Computed values

| Formula | Space group | Case | Functional | Remark | Result |
|---|---|---|---|---|---|
| PbO (lead(II) oxide) | - | 2D form, constrained to the SnO lattice | WC | - | Γ-point frequency of the computational cell's topmost phonon branch 522.4 cm^-1 |
| Sn2CSe6 | C222 | - | GGA-PBEsol | - | unit cell dimension a 6.361 Å; unit-cell edge length b 12.88 Å; c-axis lattice parameter 7.212 Å; mass density 4.065 g/cm^3; mean NN distance 2.245 Å; minimum first-shell distance around Se 1.991 Å |
| Zn6B2C3O3 | Pmm2 | - | LAK | - | electronic density of states near the Fermi level (within about 0.4 eV) 0.168 states/eV per atom |
| Pt2CuAl6 | I4/mmm | - | MACE-MPA-0 (machine-learned potential) | without LO-TO splitting | highest optical phonon frequency at Γ 297 cm^-1 |